| compound | symmetry | case | theory | remark | result |
|---|---|---|---|---|---|
| huntite (C4CaMg3O12) | - | substitutional F impurity at the O site, 9e site (0.86, 0, 0.5) | r2SCAN with HSE06 band edges | - | unpaired-electron count n_unp at a net charge of +1 0.00; unpaired-electron count n_unp at a net charge of 0 1; unpaired-electron count n_unp at a net charge of -1 0.00 |
| TiSn9O20 | C2/m | F on O's site, site 4i at 0.06 0 0.25 | r2SCAN with HSE06 band edges | further charges may be stable | unpaired-electron count n_unp at a net charge of +1 0.00; unpaired-electron count n_unp at a net charge of 0 1 |
| triclinic Hf7O16Zr | P1 | Hf self-interstitial | r2SCAN with HSE06 band edges | - | unpaired-electron count n_unp at a net charge of +4 0.00; unpaired-electron count n_unp at a net charge of +3 1; unpaired-electron count n_unp at a net charge of +2 0.00; unpaired-electron count n_unp at a net charge of +1 1; unpaired-electron count n_unp at a net charge of 0 0.00 |
| AgMgGaF6 | P-31c | Ga on Mg's site | r2SCAN with HSE06 band edges | - | unpaired-electron count n_unp at a net charge of +1 0.00; unpaired-electron count n_unp at a net charge of 0 1; unpaired-electron count n_unp at a net charge of -1 0.00 |